We ran r2SCAN meta-GGA on InBN2 (space group P3m1) and found that its lowest q = 0 optical phonon frequency ν$_{opt}$ (minus sign if imaginary) is 119.5 cm⁻¹.
When NiZnGa$_2$ (space group P$\bar{3}$m1) (at p = 6 GPa) is calculated with GGA-PBEsol, the lowest q = 0 optical phonon frequency ν$_{opt}$ (minus sign if imaginary) is 144.4 cm⁻¹.
When Zr$_3$Ag$_3$In$_2$ (space group Pmm2) is calculated with PET-OMat-S (machine-learned potential) (remark: doubtful: it relaxed to a cell whose proportions differ from the given one's by over 8%), the lowest q = 0 optical phonon frequency ν$_{opt}$ (minus sign if imaginary) is 43.63 cm⁻¹.
When ScNbB$_4$ (space group P6/mmm) is calculated with WC, the lowest q = 0 optical phonon frequency ν$_{opt}$ (minus sign if imaginary) is 246.6 cm⁻¹.